First-principles data

compound & space group & theory & remark & result \\
\hline
hexagonal HoFe₃Ge₂ & P6₃/mmc & DFT (r2SCAN) & 4f moments left out; the magnetic order is undecided & largest atomic moment 2.79 μB; magnetisation 0.00 T; size of the spin polarisation at Fermi level 0.00 %; lead of parallel spins over the best other order -3 meV per magnetic atom \\
manganese hafnium chloride MnHfCl$_{6}$ & P$\bar{3}$1c, trigonal & r²SCAN+U+rVV10 & the magnetic order is undecided & largest atomic moment 4.49 μB; magnetisation 0.00 T; lead of parallel spins over the best other order 0.0 meV per magnetic atom \\